First-principles data

## MgS (space group P3m1), (0001) in-plane biaxial strain of +2%
PBE results
static relative permittivity: 7.0
measured: unstrained MgS (rock salt, Fm-3m): static permittivity = 11

## anhydrite II (CaO4S), (001) in-plane biaxial strain of -1.6%
PBEsol results
static relative permittivity: 6.7
measured: unstrained CaO4S (anhydrite, Cmcm): static permittivity = 6.09

## wurtzite GaN
PBE results
static relative permittivity: 10.9
measured: static permittivity = 8.9 (wurtzite)

## γ-Si3N4 (space group Fd-3m)
PBEsol results
static relative permittivity: 12.3
measured: Si3N4 (phase not stated): static permittivity = 7 (microwave)

## YGaN2 (space group R-3m), on the lattice of ScGaN2
PBEsol results
static relative permittivity: 29.0

## AlIn2N6Sc3 (space group P31m)
r2SCAN results
static relative permittivity: 12.4

## AlAs2Ga (space group P-4m2), at the lattice parameters of GaAlP2
PBE results
static relative permittivity: 12.0

## WMoSe4 (space group P-6m2), +1.6% biaxial strain in the (0001) plane
PBE+D3(BJ) results
remark: doubtful
static relative permittivity: 14.2

## AlN2Sc (space group C2/m), (010) in-plane biaxial strain of +0.8%
PBEsol results
static relative permittivity: 45.5

## LaLuO3 (space group P3m1), shear strain of +2.25% between the [0001] and [1-100] directions
PBE results
static relative permittivity: 23.5
measured: unstrained LaLuO3 (perovskite, Pnma): static permittivity = 22 (single crystal)

## Mg2O3Zn (space group P-3m1), (0001) in-plane biaxial strain of +1%
PBEsol results
static relative permittivity: 14.7

## BBe2F2KO3 (space group R32)
PBEsol results
static relative permittivity: 5.7